formula & symmetry & functional & E$_{f}$ [eV per atom] & measured \\
\hline
thallium bismuth telluride & R3m & HSE06 hybrid DFT & -0.33 & - \\
Ca2V2O7 & C2/m & r2SCAN+D3(BJ) & -3.02 & Ca2V2O7 (P-1): formation enthalpy -3083.4 kJ/mol (298 K) \\
In$_{2}$GeBi$_{2}$ & C2/m & PET-OMat-S (machine-learned potential) & 0.14 & - \\
SnBi$_{4}$Se$_{7}$ & P$\bar{3}$m1 & vdW-DF-cx & -0.44 & - \\
In$_{2}$AlGa$_{3}$As$_{4}$P$_{2}$ & Cm & HSE06 hybrid DFT & -0.42 & - \\
PdPtAgGa & I4/mmm & AM05 & -0.43 & - \\
NbRh$_{2}$Hg & I4/mmm & DFT (PBEsol) & -0.30 & - \\
Be$_{2}$ZnSSe$_{2}$ & Cmc2$_{1}$ & HSE06 hybrid DFT & -0.96 & - \\